We ran r2SCAN on C substituting for Si (site 2 of 2) in R8 Si (R-3) (1 in 32) and found that its lattice parameter a is 9.263 Å, its cell parameter along the c axis is 5.654 Å, its average distance from the dopant site to its 4 nearest neighbors is 2.004 Å and its per-atom volume change ΔV/V0 is -3.552 %. When the (11-20) surface of MnCdPI (P3m1) (3.9 Å film) is calculated with PBE, the magnetic moment per atom is 1.2 μB per atom. When a neutral In vacancy in AlInN₂ (Pmn2₁, #31) (32-site supercell) is calculated with RPBE, the cell spin magnetic moment is 3 μ_B and the largest local magnetic moment (spin contribution) is 0.656 μ_B. When the (001) surface plane of Ge₂O₆Sn (C2/c, #15) (t_film = 7.9 Å) is calculated with LDA, the ionisation energy is 7.5 eV. We ran PBE on neutral Cu at an interstitial site in AlAs₃Ga₂ (Cm, #8) (24-atom supercell under -1.6% (101̄0) biaxial strain ({211} of the parent cubic lattice), pure-element chemical potentials) (remark: doubtful) and found that its defect formation energy is 1.9 eV. When neutral Cu at an interstitial site in rocksalt ClNa (Na-rich limit, 32-atom supercell) is calculated with MS2 (remark: doubtful: it includes the strain energy of another functional's geometry), the defect formation energy is 4.5 eV. When a Fe atom occupying an Ir lattice site in IrO₂ (P4₂/mnm, #136) (1 of 8 replaced) is calculated with PBEsol, the lattice parameter a is 4.463 Å, the cell parameter along the c axis is 3.127 Å, the average distance from the dopant site to its 6 nearest neighbors is 1.911 Å and the per-atom volume change ΔV/V0 is -2.162 %. We ran PBE+D3(BJ) on an O atom occupying a N lattice site (next to 4 Ga) in AlAsGa₂N₂ (P3m1, #156) (1 of 8 replaced) (remark: doubtful: it includes the strain energy of another functional's geometry) and found that its energy of substitution is -1.2 eV. We ran rev-vdW-DF2 on MoSSeTe₂W (P3m1, #156) and found that its calculated widest band gap in the vicinity of the Fermi level is 0.256 eV and its calculated E_gap (HOMO-LUMO) is 0.256 eV. We ran r2SCAN+rVV10 on the (112̄0) surface plane of Al₃AsGa₂P₄ (R3m, #160) (t_film = 5.8 Å) (remark: doubtful: it includes the strain energy of another functional's geometry) and found that its surface formation energy is 1.1 J m-2. We ran RPBE on a Ge atom occupying a Sb lattice site in Al₃As₂Sb (P3m1, #156) (1 of 4 replaced) (remark: doubtful) and found that its cell spin magnetic moment is 0.376 μ_B and its largest local magnetic moment (spin contribution) is 0.081 μ_B. When FeSeTe (Pmn2₁, #31) is calculated with PET-OMat-S (machine-learned potential), the transverse sound velocity vt of the polycrystalline aggregate is 3.118 km s⁻¹ and the θD from the mean sound velocity is 386.0 K.